First-principles data

Q: What does r2SCAN give for an additional H atom in a-Ti42C17N41 (in one cell, at the most stable site, with nearby atoms N 1.02, C 2.06, N 2.11 Å away) (remark: a learned potential made the glass)?
A: The H vibrational frequency (frozen host, lowest of three modes) is 705 cm^-1, the rigid-host ν_vib(H) for the middle of the three modes is 1081 cm^-1 and the hydrogen vibrational wavenumber in the fixed host (highest of three modes) is 3242 cm^-1.

Q: What does rev-vdW-DF2 give for H(ads) on the Mo (100) facet (1.3 hydrogen atoms per square nanometre, energetically most favourable site)?
A: The H vibrational frequency (lowest of three modes, frozen lattice) is 364 cm^-1, the middle of three vibrational eigenfrequencies with only the H atom free to move is 1044 cm^-1 and the ν_max(H) (highest of 3 modes, fixed host) is 1227 cm^-1.

Q: What does rev-vdW-DF2 give for H adatoms on the stepped Ru(10-15) surface (least strongly bound atom of the H adlayer (9.9 nm⁻², 10 per cell), lowest-energy site, other adatoms remaining on the surface)?
A: The H vibrational frequency (lowest of three modes, frozen lattice) is 726 cm^-1, the middle of three vibrational eigenfrequencies with only the H atom free to move is 738 cm^-1 and the ν_max(H) (highest of 3 modes, fixed host) is 1150 cm^-1.